DFT results

When SnGeSiO6 (P312, #149) is calculated with GGA-PBEsol, the effective mass of electrons is 0.25 m₀.
We ran r²SCAN on a Ge-on-Ti substitution in HfZrTi2N4 (P4/mmm, #123) (1 out of 8) and found that its ΔE_sub is 5.57 eV.
When a neutral Cs vacancy in CsTaP2O8 (C2/m) (48-atom cell, from the pure elements) is calculated with PET-OMat-S (machine-learned potential), the defect formation enthalpy ΔHf is 5.00 eV.
We ran MACE-MPA-0 (machine-learned potential) on NbNi4Al5 (P4/mmm, #123) and found that its elastic stiffness constant C44 is 124.0 GPa, its Poisson's ratio νH in the Hill approximation is 0.305, its vL (polycrystal) is 6.799 km s⁻¹, its S-wave velocity of the polycrystalline material is 3.602 km s⁻¹ and its θD^el is 511.1 K.
When infinite-layer CaFeO2 (P4/mmm, #123) is calculated with r²SCAN (remark: doubtful: the run may have ended in a false, metastable or unconverged electronic or spin state), the density of states within about 0.4 eV of the Fermi energy is 0.598 states/eV per atom, the spin polarization near the Fermi level is -99.96 % and the ΔE_mix vs. Fm-3m CaO and Fm-3m FeO is 145.1 meV per atom.
We ran r²SCAN on VRh2Pt (Ama2, #40) and found that its density of states within about 0.4 eV of the Fermi energy is 0.795 states/eV per atom.
When an ultrathin sheet of KOsOCl4 (C2/m, #12) (2-layer stack) is calculated with r²SCAN (remark: doubtful), the spin polarization near the Fermi level is -58.02 % and the maximum spin magnetic moment on a single atom is 0.214 μB.
We ran r2SCAN+D3(BJ) on the (10-10) surface of ScAgGa (P-62m, #189) (t_film = 19.2 Å) and found that its surface energy is 1.74 J/m2.
We ran r²SCAN on IrZnIn2 (P63/mmc, #194) and found that its density of states within about 0.2 eV of the Fermi energy is 0.214 states/eV per atom.
When the (0 0 1) surface of SiSn (P4322, #95) (H-terminated 8.9 Å slab) is calculated with vdW-DF-cx, the ionisation energy is 4.96 eV.
When a (11-20) slab of MgCd2HgTe4 (roughly 9 Å in thickness, outermost Te sites occupied by Se) is calculated with r²SCAN, the ionisation energy is 5.70 eV.
We ran r²SCAN on BaLaAs (Fmmm, #69) and found that its cell volume per atom is 33.6 Å³/atom.
We ran LDA on Ti2N2O (Cmc21, #36) and found that its Voigt–Reuss–Hill shear modulus is 25.02 GPa, its isotropic Young's modulus in the Voigt–Reuss–Hill (VRH) scheme is 68.81 GPa, its Poisson's ratio νH in the Hill approximation is 0.375, its vL (polycrystal) is 6.534 km s⁻¹ and its S-wave velocity of the polycrystalline material is 2.920 km s⁻¹.
We ran r²SCAN on a vanadium-on-Ta substitution in Ta2Pd9Te (P4/mmm, #123) (1 out of 4) and found that its unit-cell edge length a is 3.955 angstrom, its unit-cell edge length c is 12.11 angstrom, its avg. dopant–NN distance (12 neighbors) is 2.770 angstrom and its relative variation of the volume per atom is -0.922 %.
We ran SevenNet-l3i5 (machine-learned potential) on Ba4Zn3AgPb4 (Imm2, #44) and found that its compression modulus is 31 GPa.
When Sc6IrO12 (R-3) is calculated with r2SCAN+rVV10, the maximum spin magnetic moment on a single atom is 1.367 μB.